| Compound | Symmetry | Case | Method | Remark | Result |
|---|---|---|---|---|---|
| an adlayer of atomic Si on Si-terminated TaSi2(10-12) | - | 1.53 nm² cell | rev-vdW-DF2 | the surface itself rearranges | work function Φ at 11.8 nm⁻² 4.92 eV; average Bader charge per adsorbate at a coverage of 11.8 nm⁻² -0.04 e |
| free-standing (110) film of 10 cation layers cut from zinc blende (F-43m) AlN | - | indexed on a 4.4 × 4.4 × 4.4 Å cell, 2×2 cell, with 5 H2O taken up on each face per 54 Å² cell | one-shot HSE06 on r2SCAN+rVV10 orbitals and geometries | this method missed its lab check; sensitive to the arrangement of H; the k-mesh can miss a band edge | mean bulk-based ionization potential (IP) of the top and bottom surfaces 7.20 eV |
| dissociation of adsorbed HCO into adsorbed CO and H on the Ni/Si-terminated NiSi(111) surface | - | - | harmonic transition-state theory on r2SCAN+rVV10//rev-vdW-DF2 | the same calculation in rev-vdW-DF2 missed its lab check on barriers; a much lower path may exist | decadic logarithm of the forward rate coefficient in s⁻¹ at 200 °C -1.7; decadic logarithm of the forward rate coefficient in s⁻¹ at 300 °C 1.2; decadic logarithm of the forward rate coefficient in s⁻¹ at 400 °C 3.2; 300 °C reverse rate constant per site at unit coverages, log10(k/s⁻¹) 4.7 |
| free-standing (100) slab of polar orthorhombic (Pca21) ZrO2 with 6 cation layers | - | polar axis c, with 3 H2O taken up on each face per 26 Å² cell | r2SCAN+rVV10 | not checked against measurements; some molecules are loosely bound and turn easily; sensitive to the arrangement of H | cation layer 1–2 spacing change vs. bulk (layer 1 on the higher-E_vac side) 0.1 %; cation layer 2–3 spacing change vs. bulk (layer 1 on the higher-E_vac side) 0.0 %; cation layer 3–4 spacing change vs. bulk (layer 1 on the higher-E_vac side) 0.0 %; cation layer 4–5 spacing change vs. bulk (layer 1 on the higher-E_vac side) 0.0 %; cation layer 5–6 spacing change vs. bulk (layer 1 on the higher-E_vac side) 0.1 % |
| gaseous SnCl3(NH2) | - | name: amidotrichlorotin | binary-encounter-Bethe (BEB) theory on Hartree-Fock orbitals with an ωB97M-V threshold | not checked against measurements | total electron-impact ionization cross section at 12 eV 0.129 Å²; total electron-impact ionization cross section at 15 eV 1.41 Å²; total electron-impact ionization cross section at 20 eV 4.95 Å²; total electron-impact ionization cross section at 30 eV 9.77 Å²; total electron-impact ionization cross section at 50 eV 13.7 Å²; total electron-impact ionization cross section at 70 eV 14.4 Å² |
| amorphous InGaZnO4 of low density (4.75 g/cm³) | - | In atom (bonded to 5 O; 3.74 Å from the defect) at interstitial H (charge -1; as H on metal; nearest metals Ga at 1.6 Å, Zn at 2.1 Å, Ga at 3.2 Å, Zn at 3.4 Å and In at 3.7 Å) | r2SCAN | not checked against measurements; a learned potential made the glass; usually not the lowest form at this charge; without the cell's charged background, about 0.2 eV higher per unit of positive charge; with the core hole its sign may differ | initial-state ΔBE(In 1s) vs. the In mean in the defect-free film -0.38 eV; initial-state contribution to the In 1s binding energy shift, referenced to the same atom with no defect present 0.01 eV |
| shorted FeCAP made of (111)-oriented Pca21 Hf0.5Zr0.5O2 and Ru(0001) electrodes | - | 6 cation planes thick, ordered alloy, at -1% biaxial strain, hcp Ru strained to fit the film, abrupt single-domain model, polarization counted from cubic fluorite | LDA on r2SCAN+rVV10 geometries | the same calculation in r2SCAN+rVV10 missed its lab check; includes any change in the interface's bonding | electron barrier change ΔΦn upon polarization switching (away from the electrode minus toward it) -0.20 eV |
| HfSiO4 | I41/amd | Si-on-Hf antisite defect, charge 0, Cs symmetry, local vibrational mode: the 2nd highest of 4, mostly of atoms other than the defect's Si, in a phonon gap | r2SCAN | the structure may be metastable in r2SCAN | fraction of the mode's kinetic energy on an O atom 1.79 Å from the defect's Si (larger fraction of 2 such atoms) 0.34; fraction of the mode's kinetic energy on an O atom 1.79 Å from the defect's Si (smaller fraction of 2 such atoms) 0.32; fraction of the mode's kinetic energy on a nearby Si atom 0.14 |
| gaseous W(CO)4(OH2) | - | name: aquatetracarbonyltungsten | PBE0-D3(BJ)//ωB97X-D3(BJ) | not checked against measurements | vertical ionization potential 7.61 eV; adiabatic ionization energy 7.48 eV; EA_vert 1.00 eV; EA_ad 1.37 eV; E(neutral) − E(anion) at the anion's equilibrium geometry 1.80 eV |
| AlMe3 adsorbed on α-cristobalite SiO2(101) with 4.9 OCH3 per nm² | - | coverage 0.61 per nm², intact | r2SCAN+rVV10 | at best metastable, as a reacted form is lower in r2SCAN+rVV10 | shortest Al-O bond length between adsorbate and surface 2.01 Å; maximum change in Al–C bond length upon adsorption 0.027 Å |
| SiClI2* → SiI2* + Cl* on the Si-terminated (10-11) surface of hexagonal MoSi2 | - | - | optB88-vdW//rev-vdW-DF2 | the same calculation in rev-vdW-DF2 missed its lab check; the surface itself rearranges | forward barrier Ea,fwd, referenced to the adsorbed reactant 0.50 eV |
| gaseous Zr(MeCp)2Me⁺ | - | singlet, cation of: methylbis(methylcyclopentadienyl)zirconium | ωB97X-D3(BJ) | - | center-to-ligand d_min(Zr–C) 2.213 Å; longest Zr–C distance from the central atom to a ligand 2.483 Å; smallest C-Zr-MeCp angle 110 degrees; largest C-Zr-MeCp angle 111 degrees; MeCp-Zr-MeCp angle 138 degrees |
| Cl⁻ + SnCl2(NC4H8)⁺ ion-pair channel of gas-phase SnCl3(NC4H8) under electron impact | - | ligand: pyrrolidino | r2SCAN-D4//ωB97X-D3(BJ) | not checked against measurements | thermochemical threshold at 0 K 7.53 eV |
| perovskite BaTiO3 with 1 Al for Ti and 1 Ta for Ti in 8 formula units | - | lowest arrangement found, stress-free, space group Cm, pseudocubic axes a ≤ b ≤ c | PBEsol | the same calculation in r2SCAN+rVV10 missed its lab check; the cell is polar, so this may be a frozen ferroelectric's response | ω_soft (E ∥ a) 140 1/cm; soft-mode frequency ωs in the b direction 140 1/cm; ω_soft (E ∥ c) 212 1/cm; soft-mode share of the a-axis lattice permittivity 0.25; b-axis soft-mode contribution normalized to the b-axis ionic dielectric constant 0.25; c-axis soft-mode contribution normalized to the c-axis ionic dielectric constant 0.15 |
| an extra B atom in amorphous Ru50Ta50 | - | relaxed from the largest voids, mean over sites | PBEsol on r2SCAN geometries | the same calculation in r2SCAN missed its lab check; a learned potential made the glass; single hops understate the barrier to diffusion | migration barrier of the lowest-energy single hop, relative to its starting site 1.16 eV |
| Ru | P63/mmc | P replacing Ru at the coherent twin interface with (10-11) twin plane | r2SCAN | not checked against measurements | segregation energy E_seg at the fault-plane site with the smaller atomic volume, negative if segregation is favourable -1.114 eV |
| gas-phase dissociative ionization e⁻ + ZnEt(OMe) → ZnEt⁺ + OCH3 + 2 e⁻ | - | - | PBE0-D3(BJ)//ωB97X-D3(BJ) | not checked against measurements | thermochemical threshold at 0 K 10.42 eV |
| β-Si3N4 | - | C on the N site paired with an O interstitial, charge 0, spin 1/2, on the N site with 3 Si at a mean 1.74 Å, about Cs symmetry, nucleus: Si with 4 N at 1.73 to 1.74 Å, 4.81 Å from the atom with the most spin, mean of 2 alike | HSE06 | the isotropic part lacks core polarization | Fermi-contact hyperfine coupling a for silicon-29 -5.10 MHz; anisotropic ²⁹Si hyperfine constant b (A∥ = a + 2b) -0.59 MHz |
| the gas-phase dissociative ionization e⁻ + PCl2(NEt2) → PCl2 + NEt2⁺ (rearranged) + 2 e⁻ | - | - | ωB97M-V//ωB97X-D3(BJ) | not checked against measurements | thermochemical threshold at 0 K 8.21 eV |
| gas-phase reaction Hf(NEt2)(OMe)3 → HfH(OMe)3 + EtN=CHMe | - | - | PBE0-D3(BJ) | not checked against measurements; the saddle lies below the separated products | ΔH^‡(298 K), single step 161.4 kJ mol⁻¹; one-step activation entropy at 298 K and 1 bar -24 J/(mol K) |
| gas-phase reaction RhF → Rh + F | - | - | ωB97M-V//PBE0-D3(BJ) | not checked against measurements; spin-orbit coupling is treated only roughly; spin-contaminated; a ground state's spin is unsure; the program warned about an electronic state | bond-breaking enthalpy at 298 K 410.7 kJ mol⁻¹; G(products) − G(reactants) at 298 K and 1 bar 381 kJ mol⁻¹; G(products) − G(reactants) at 500 K and 1 bar 360 kJ mol⁻¹; G(products) − G(reactants) at 700 K and 1 bar 340 kJ mol⁻¹ |
| AlMe3 adsorbed on Si0.5Ge0.5(100), with OH on each dimer's Si and H on its Ge, on alternate sides of the row | - | coverage 0.82 per nm², intact | ωB97M-V//r2SCAN+rVV10 | not checked against measurements; one random arrangement of the alloy; at best metastable, as a reacted form is lower in r2SCAN+rVV10 | adsorption energy with respect to half a free trimethylaluminium dimer -0.95 eV |
| corundum-type Ga2O3 | - | Sb on the Ga site, charge +2, no free-carrier scattering, 1e20 defects/cm³ | r2SCAN + T-matrix and Boltzmann transport | this method missed its lab check on dopants that give free carriers; the defect's scattering is probably a little low | κ_lat perpendicular to c at 300 K 15.0 W m-1 K-1; lattice thermal conductivity along the c axis at 300 K 15.8 W m-1 K-1 |
| oxygen vacancy in amorphous indium–gallium–zinc oxide (In:Ga:Zn atomic ratio 1:2:1) | - | mean over samples | HSE06 + transition-state theory with r2SCAN prefactors | a learned potential made the glass; not checked against measurements | Arrhenius activation energy of the defect diffusivity (q = +2, 100–400 °C) 1.52 eV |